According to r2SCAN, WSi2 in Cccm has a bulk modulus of 236 GPa. In experiments on WSi2 (I4/mmm), the bulk modulus is 222 GPa. At the r2SCAN level, trigonal ordered Na0.5Li2.5MgV4B9F in P3m1 shows a volume of 10 Å³/atom. According to r2SCAN+rVV10, Tl4Au3Te4 in C2/m has a density of 9.64 g/cm³, an energy above competing phases of 44 meV/atom, a cohesive energy of 2.99 eV/atom and a states at Fermi level of 0.16 per eV per atom. At the r2SCAN level, triclinic Ag2 Hg2 S2 Se3 Si1 in P1 shows a bulk modulus of 44 GPa. According to r2SCAN+rVV10, monoclinic Cu1 K1 O21 Si10 in P2/c has a shear modulus of 32 GPa and a Young's modulus of 76 GPa. According to r2SCAN, orthorhombic Fe1 Mn2 Si1 Zr2 in Cmcm has a largest atomic moment of 2.70 μB, a magnetisation of 0.00 T, a size of the spin polarisation at Fermi level of 0.00 % and a lead of parallel spins over the best other order of -28 meV per magnetic atom. According to r2SCAN+rVV10, cubic Al3 Ru8 Sn2 Ta3 in Pm-3m has a volume of 15 Å³/atom. According to r2SCAN, trigonal Br1 C8 Sc6 Ta3 in P-3m1 has a formation energy of -0.9 eV/atom. At the r2SCAN with spin-orbit coupling level, wurtzite beryllium telluride shows a linear coefficient of the conduction edge's spin splitting in r2SCAN of 0.16 eV Å, a share of Rashba's pattern in the conduction edge's spins in r2SCAN of 70 %, a share of the conduction edge's spins on one axis in r2SCAN of 96 %, an overall share of the conduction edge's spins on one axis in r2SCAN of 50 % and a valley splitting of the valence edge in r2SCAN of 0.000 meV. At the HSE06 level, monoclinic Au1 O4 Ta1 in P2/c shows a computed band gap of 2.5 eV. According to the RPA on parting layers (on PBEsol's orbitals, with r2SCAN+rVV10's spacing and relaxation), monoclinic H4 N7 O1 Re3 W1 in Pm has an exfoliation energy by the RPA of 54.2 meV/Å². At the BEEF-vdW, on RPBE's structures level, the orthorhombic Ge1 Ni1 Ta1(210) surface in Pnma (slab: large) shows an adsorption energy of H by BEEF-vdW of -0.59 eV, an adsorption energy of N by BEEF-vdW of -0.86 eV and an adsorption energy of H less that of N by BEEF-vdW of 0.27 eV.